First-principles data

TiV4W [F-43m] was studied in r²SCAN, where its density of states within about 0.2 eV of the Fermi energy equals 1.602 states/eV per atom, its Drude ħω_p (rms average over x, y and z) equals 2.981 eV and its direction-averaged ρλ equals 10.49 10⁻¹⁶ Ω m². hexagonal MnPd5 [P-62m] was studied in HISS (remark: not the ground state), where its elastic stiffness c13 equals 105.5 GPa, its elastic stiffness c33 equals 184.0 GPa, its elastic stiffness c44 equals 40.55 GPa, its maximum local spin moment equals 4.581 μB, its Poisson's ratio from the Hill-averaged bulk and shear moduli equals 0.364 and its longitudinal wave speed cL in a polycrystal equals 4.388 km/s.